Computed values

r²SCAN+rVV10 run on beta-CsBiS2 (space group P21/c), at 300 K finished: lattice thermal conductivity (a) = 0.31 W/(m K), lattice thermal conductivity (b) = 0.50 W/(m K), lattice thermal conductivity (c) = 0.50 W/(m K)